Computed values

Within DD-PBE0 on HSE06 geometries, B on Si's site next to interstitial H in HfSiO4 [I41/amd] (charge +1, spin 1/2, about C1 symmetry) is found to have a total net spin on boron atoms of -0.01 electrons, a total net spin on hydrogen atoms of 0.00 electrons, a total net spin on hafnium atoms of -0.01 electrons, a total net spin on oxygen atoms of 1.03 electrons and a total net spin on silicon atoms of 0.00 electrons.
Within PBEsol on HSE06 geometries, the O–Si complex (O_N–Si_B) in h-boron nitride (at the measured lattice, charge +1, spin 1/2, about Cs symmetry) is found to have a total net spin on boron atoms of 0.10 electrons, a total net spin on nitrogen atoms of 0.28 electrons, a total net spin on oxygen atoms of 0.07 electrons and a total net spin on silicon atoms of 0.55 electrons.